First-principles data

| crystal | space group | case | functional | remark | result |
|---|---|---|---|---|---|
| pristine (0001) facet of hexagonal-phase La2O3 | - | C atom (in C4F3; bonded to C and F, and to O of the surface; C-C 1.34 Å, C-F 1.36 Å, C-surface O 1.26 Å) of reacted hexafluorobutadiene (split into 3 × F (on La) and C4F3 (on La and O)), adsorbed at an areal density of 0.83/nm² | r2SCAN on r2SCAN+rVV10 geometries | other products may be lower; a little less sure, as it converged slowly | atoms-in-molecules (AIM) charge on C with the core vacancy present and its charge counted 0.21 e; core-hole-induced increase in the adsorbate's Bader electron count (overestimates CT) 0.90 |
| SiO2 on 4H-SiC(1-100) | - | O atom (bonded to 2 Si at 1.63 to 1.64 Å with an angle of 157°; 2.2 Å from the defect's centre; 3.5 Å into the amorphous SiO2 from the interface) at an O vacancy (charge 0; 2.6 Å into the amorphous SiO2 from the interface) in a stack | r2SCAN ΔSCF on HSE06 geometries | atoms' shifts narrowly missed their lab check; one small model of the interface | ΔEB(O 1s) referenced to the average line position inside the a-SiO2 layer without the defect -0.26 eV |
| gaseous Se(NH2)2 | - | name: diamidoselenium | G0W0@ωB97X-D3(BJ)//ωB97X-D3(BJ) | not checked against measurements | binding energy of occupied level 8, counted from the highest, with levels of like energy grouped 21.0 eV; binding energy of occupied level 9, counted from the highest, with levels of like energy grouped 26.9 eV; binding energy of occupied level 10, counted from the highest, with levels of like energy grouped 28.0 eV |
| aqueous cleavage of the Si-Ge bond of SiH-Ge at a corner of a ten-atom cage cut from silicon and capped with H, as on a (111) face, with Si elsewhere (a cluster model of SiGe) by HF2⁻ | - | 3 additional explicit water molecules, 1 M etchant, associative mechanism | ωB97M-V/SMD//B3LYP-D4 | this method missed its lab check; no saddle was found, so a constrained structure stands in for it | TS2 electronic energy (Si-Ge bond breaks, vs. free reactants) 32.7 kJ mol⁻¹ |
| TiN(001)/a-SiO2/TiN(001) (+1.7 O/nm²) | - | Si atom (bonded to 2 O at 1.66 to 1.76 Å, 1 N at 1.93 Å and 1 Ti at 2.56 Å; 2.9 Å from the defect's centre; 2.0 Å into the amorphous SiO2 from the electrode's outer plane) at H on O's site (2.0 Å into the amorphous SiO2 from the electrode's outer plane) in a stack | LAK ΔSCF on r2SCAN geometries | atoms' shifts narrowly missed their lab check; one small model of the interface; the shift's zero is unsure by a few tenths of an eV; the frozen core made Si's shifts 12% too large in test molecules | ΔEB(Si 2p) relative to the mean EB 3 to 5.5 Å from the metal in amorphous SiO2 without the defect -2.22 eV |
| bare (100) surface of TiN | - | ordered monolayer of the sulfonic acid C6H6O3S (R-SO3H → RSO3* + ½ H2, R = phenyl), 4.48 molecules/nm², 2 per cell | optB88-vdW on rev-vdW-DF2 geometries | not checked against measurements; noisy by about 0.05 eV | work function Φ of the uncoated substrate 3.19 eV |
| HI* → H* + I* on mixed Co/Si-terminated CoSi(100), I-precovered at 6.0 per nm² | - | supercell area of 1.17 nm² | harmonic transition-state theory on RPBE//rev-vdW-DF2 | - | base-10 logarithm of the per-site reverse rate constant in s⁻¹ at 300 °C and unit coverages 7.8; log₁₀ of the reaction probability per gas-surface collision at 300 °C, without blocking by the layer -12.8 |
| Al3InAs4 | P-43m | Ca atom occupying an Al lattice site, ordered alloy | r2SCAN with HSE06 band edges | a further charge may be stable; this method missed its lab check | upper limit of the stable charge-state range 0.00 e; lowest stable charge state q -1 e |
| Al3O3N in the amorphous state | - | reaction Al-O + HCl → Al-Cl + H-O of one molecule with one Al-O bond, at one 1.95 Å bond picked for a low transition state, with the attacked Al bonded to 4 O and 1 N, and the leaving O to 3 Al at angles of 109° and 138° to the bond, in the product | r2SCAN+rVV10 | a learned potential made the glass; other bonds change too; the molecule falls apart with no barrier | d(Al–O) between the attacked and leaving atoms 2.79 Å; Al(attacked)–Cl(molecule) distance 2.40 Å; Cl–H distance (Cl from the molecule, H the transferred atom) 1.89 Å; O(leaving)–H(transferred) distance 0.99 Å |
| alpha-alumina | R-3c | Pd atom occupying an Al lattice site, charge -1, spin 1, about C3 symmetry, nucleus: Al with 6 O at 1.89 to 1.95 Å, 2.68 Å from the atom with the most spin | r2SCAN on HSE06 geometries | the isotropic part lacks core polarization | isotropic component of the aluminum-27 hyperfine interaction -3.29 MHz; ²⁷Al anisotropic hyperfine constant b (A∥ = a + 2b) 0.71 MHz |
| a-InGaO (In:Ga = 1:1) | - | O atom (bonded to 1 In and 2 Ga; to 2 In and 2 Ga without the defect; 3.07 Å from the defect) at interstitial H (charge -1; as H on metal; nearest metals Ga at 1.5 Å, In at 2.3 Å, Ga at 3.2 Å, In at 3.3 Å and Ga at 3.3 Å) | r²SCAN | such values missed their lab check; a learned potential made the glass; usually not the lowest form at this charge | ¹⁷O NMR quadrupolar coupling parameter C_Q 3.18 MHz; EFG asymmetry parameter η 0.29 |
| a single Au adatom on Ni(100) | - | - | RPBE | the same calculation in r2SCAN+rVV10 missed its lab check on barriers | surface migration energy by the hopping mechanism, easiest direction 0.457 eV |